First-principles data

Task: estimate the HSE06+D3(BJ) result for TiSn2Se6 (space group P-31m).
Answer: min. optical phonon freq. at Γ (imag. as negative) -37.68 cm^-1

Task: estimate the MACE-MPA-0 (machine-learned potential) result for rhombohedral BaIr<sub>2</sub>Co (space group No. 160).
Answer: VRH shear modulus G 35.12 GPa, E<sub>VRH</sub> 93.29 GPa, second-order elastic constant C<sub>11</sub> 219.6 GPa, second-order elastic constant C<sub>12</sub> 92.53 GPa, second-order elastic constant C<sub>13</sub> 26.02 GPa and second-order elastic constant C<sub>33</sub> 134.5 GPa